First-principles data

polar orthorhombic Hf0.5Zr0.5O2 whose cation sites are 6.25% Gd and 6.25% Ga, with 3.12% of the O sites vacant to compensate, stress-free, one quasi-random Hf14Zr14Gd2Ga2O62 cell, uniform polarization reversal through the tetragonal structure by HSE06 on r²SCAN+rVV10 geometries (remark: not checked against measurements; the reversed state isn't stable) => barrier to reach the tetragonal phase 9.7 meV per formula unit
single Ru adatom on the Co(0001) surface alloy with 25 at.% Al in the outermost layer by transition-state theory on r²SCAN+rVV10 with RPBE's prefactor (remark: not checked against measurements; the added element's arrangement is assumed) => rate per path of hopping in the easiest direction (25 °C) 0.18 s⁻¹, rate per path of hopping in the easiest direction (100 °C) 74 s⁻¹, rate per path of hopping in the easiest direction (250 °C) 70000 s⁻¹, rate per path of hopping in the easiest direction (400 °C) 3.1e+06 s⁻¹
anatase cell of 16 TiO2 units with 2 of its O sites occupied by N and 1 left vacant, lowest arrangement found, stress-free, space group Pm, the ideal anatase cell's axes a ≤ b, single domain at 0 K and fixed strain by r²SCAN+rVV10 with PBEsol's Born charges and ε∞ (remark: this method missed its lab check) => mean static permittivity 40.2, static permittivity along a 43.9, static permittivity along b 50.8, static permittivity along c 25.8
one N atom replacing one O atom in amorphous In-Ga-Zn oxide (In:Ga:Zn atomic ratio 4:2:3), at an O site originally bonded to Ga at 1.82 Å, Zn at 1.97 Å, Zn at 2.02 Å, In at 2.26 Å, Fermi level at the conduction band minimum, against ½N2 and ½O2 by DFT (r2SCAN) (remark: a learned potential made the glass; not checked against measurements, and a related check on crystals missed; one site in one model) => formation energy (charge +1) 5.80 eV, formation energy (charge -1) 4.39 eV
wurtzite Ga0.67Sc0.33N(0001) film sandwiched between two Al(111) electrodes under short-circuit boundary conditions, 8 cation planes thick, ordered alloy with zigzag chains of the rarer cation, fcc Al strained to fit the film, single domain by LDA on r²SCAN+rVV10 geometries (remark: the same calculation in HSE06 missed its lab check; an electrode reconstructed; an interface reacted) => electron barrier (interface that the polarization points away from) 1.01 eV, electron barrier (interface that the polarization points toward) 1.22 eV, hole barrier (interface that the polarization points away from) 2.08 eV, hole barrier (interface that the polarization points toward) 1.87 eV
CH2CHCCH on Cu(111) by detailed balance with unit sticking on r²SCAN+rVV10//rev-vdW-DF2 (remark: the same calculation in rev-vdW-DF2 missed its lab check on binding energies) => log10 of the desorption rate constant in s⁻¹ (200 °C) -2.0, log10 of the desorption rate constant in s⁻¹ (300 °C) 1.4, log10 of the desorption rate constant in s⁻¹ (400 °C) 3.8
the aqueous equilibrium [SnF2(H2O)] + F⁻ ⇌ [SnF3]⁻ + H2O by r²SCAN-D4/SMD//B3LYP-D4 with no outer waters (remark: the same calculation in ωB97M-V/SMD missed its lab check; the method's mean absolute error on like measurements is 8.8 log units) => log10 of the binding constant at 25 °C 17.8
SiBr2Cl2/HfSi(210) adsorption system (Si-terminated surface, crystal axes chosen so that b < c < a) by optB88-vdW//rev-vdW-DF2 (remark: the same calculation in rev-vdW-DF2 missed its lab check) => adsorption energy (negative if bound) -0.92 eV, formation energy (against HCl(g), SiH4(g), HBr(g) and H2(g)) -4.08 eV
gaseous RhH3, name: rhodium trihydride by ωB97M-V//ωB97X-D3(BJ) => change in the cation's energy on relaxing from the neutral's geometry (the cation is rearranged) -1.08 eV, change in the anion's energy on relaxing from the neutral's geometry -0.36 eV
indium adatom on free-standing monolayer hexagonal BN by dielectric-dependent range-separated hybrid r²SCAN (remark: the electrons may not be bound; the conduction band edge is a weakly bound state; such values missed their lab check) => transition level below conduction band (0/-1) 0.92 eV
CH2 on Al-terminated RuAl(100) with 5.6 preadsorbed CH3 per nm², 1.07 nm² cell by rev-vdW-DF2 => net Bader charge on the adsorbate -1.32 e, work function change on adsorption 0.17 eV, highest harmonic wavenumber of the adsorbate 3020 cm-1
non-crystalline Ga-Zn oxide of metal composition Ga:Zn = 1:1, Zn atom (neighbours O at 1.89, 1.93 and 1.97 Å; nearest metal Ga at 2.77 Å; 3.61 Å from the defect) at an O vacancy holding one H (charge 0; as H on metal; the missing O was bonded to 1 Ga and 3 Zn; nearest metals Zn at 2.0 Å, Zn at 2.0 Å, Ga at 2.0 Å, Zn at 2.1 Å and Zn at 3.6 Å) by DFT (r2SCAN) (remark: a learned potential made the glass; this form is never the stable one in HSE06) => net s spin on the atom (in its PAW sphere) 0.035 electrons, net p spin on the atom (in its PAW sphere) 0.047 electrons, net d spin on the atom (in its PAW sphere) 0.016 electrons
reaction VOBr2(g) → VBr2(g) + O(g) by CCSD(T)//ωB97X-D3(BJ) (remark: not checked against measurements; some of this molecule's thresholds have a large triples correction) => bond dissociation energy at 0 K 6.08 eV
SiH2(NEt2)2 adsorbed on β-Si3N4(0001) with 6.0 F and 6.0 NH per nm², coverage 0.67 per nm², intact by HSE06-D3//r²SCAN+rVV10 (remark: not checked against measurements) => adsorption energy (negative if bound) -0.81 eV
gaseous Mo(SiMe3)F4, name: tetrafluoro(trimethylsilyl)molybdenum by ωB97M-V//ωB97X-D3(BJ) (remark: not checked against measurements) => adiabatic ionization energy (the cation is rearranged) 6.69 eV
quartz (SiO2) in P3_221, carbon-on-oxygen substitution (C_O), charge +1, spin 1/2, about C1 symmetry, nucleus: O with 2 Si at 1.60 to 1.61 Å, 2.63 Å from the atom with the most spin by r²SCAN on HSE06 geometries (remark: this charge is never the stable one; in a test radical the isotropic part was over 25% off the all-electron value) => isotropic ¹⁷O hyperfine coupling a -27.7 MHz, axial ¹⁷O hyperfine coupling b (A∥ = a + 2b) -3.06 MHz